Mo (space group Im-3m), free-standing 1.18 nm thick (111) film, 13 atomic layers, 300 K, current along [1-21] by RPBE on rescaled r²SCAN geometries (remark: not checked against measurements) -> ballistic conductance divided by width (Gb/W) 7.68 G₀/nm, ballistic conductance normalised to cross-sectional area 0.500 ×10¹⁵ S/m², bulk-normalized ballistic conductance per area 0.413, ratio of electrical conductivity to that of the bulk for a common constant relaxation time 0.149
hydroxylated (101) surface of α-cristobalite SiO2, 4.9 OH nm⁻², all single silanols, reaction O-H* + MoOCl4 → O-MoCl4(OH)* (addition across a double bond), cell cross-section 1.63 nm² parallel to the surface by r²SCAN+rVV10 (remark: not checked against measurements; a higher saddle may lie on the way) -> activation barrier relative to the adsorbed state 1.09 eV, ETS relative to separated reactants 0.16 eV, reverse barrier 0.55 eV, maximum uphill energy along the reaction pathway, from any state to any later one 1.09 eV
Nb(110) with its terrace covered by 7.3 F per nm², etch step *NbO + *F → NbOF(g) (the Nb is an adatom, and takes F from the terrace), simulation cell with a 1.23 nm² cross-section parallel to the surface by rev-vdW-DF2//r²SCAN+rVV10 (remark: not checked against measurements) -> reverse barrier from the adsorbed products 0.36 eV
gaseous Sn(NEtMe)4, name: tetrakis(ethylmethylamido)tin by ωB97M-V//ωB97X-D3(BJ) (remark: not checked against measurements) -> ionization energy without geometry relaxation 7.49 eV, ionization energy (adiabatic) 6.89 eV, adiabatic EA 0.31 eV, VDE of the anion 1.79 eV